When Si-doped GaAlAs2 (P-4m2, 3.12% of Ga sites substituted, 3.4×10²⁰ cm⁻³) (ordered alloy, periodic array of neutral dopants, at the undoped r2SCAN lattice, no spin-orbit coupling) is calculated with LAK on r2SCAN geometries (remark: the same calculation in HSE06 missed its lab check), the calculated change in the band gap on doping (between the host-like band edges) is -0.052 eV.
We ran r2SCAN molecular dynamics on one impact of a neutral 35 eV Ar atom on clean (100) surface of TiN (incident along the normal, aimed at a point 0.1 Å from the middle of the widest gap between the top atoms, on a line that passes 1.40 Å from N at the top and 1.58 Å from N at the top, slab at 0 K, depths below the host's highest atom, negative above it) (remark: one trajectory, not a mean) and found that its distance from the projectile to its nearest atom (at 1 fs) is 4.07 Å, its distance from the projectile to its nearest atom (at 6 fs) is 3.47 Å, its distance from the projectile to its nearest atom (at 11 fs) is 2.89 Å, its distance from the projectile to its nearest atom (at 16.1 fs) is 2.35 Å, its distance from the projectile to its nearest atom (at 21.4 fs) is 1.95 Å and its distance from the projectile to its nearest atom (at 26.5 fs) is 1.76 Å.
We ran HSE06-D3(BJ)//r2SCAN+rVV10 on the reaction O-H* + GaCl3 → O-GaCl2* + HCl (first ligand exchange) on α-cristobalite SiO2(101) at a hydroxyl coverage of 4.9 nm⁻² (one OH per silanol Si) (1.63 nm² cell) (remark: not checked against measurements) and found that its adsorption energy before reaction (negative if bound) is -1.32 eV, its reaction energy (from the separated reactants to the separated products) is -0.53 eV, its reaction energy (from the separated reactants to the adsorbed products, before desorption) is -0.91 eV and its desorption energy of the gaseous product is 0.39 eV.
When an Al dopant on a Zr site neighboring an Al dopant on a Zr site in monoclinic zirconium dioxide in P2_1/c, No. 14 (charge -1, spin 1/2, about C1 symmetry, nucleus: Zr with 7 O at 2.09 to 2.25 Å, 3.42 Å from the atom with the most spin) is calculated with DFT-HSE06 (remark: this charge is never the stable one; the isotropic part is numerically unsure by about 3 MHz; the isotropic part lacks core polarization), the principal ⁹¹Zr hyperfine value (smallest in size) is 2.34 MHz, the principal ⁹¹Zr hyperfine value (middle in size) is 2.58 MHz and the principal ⁹¹Zr hyperfine value (largest in size) is 2.77 MHz.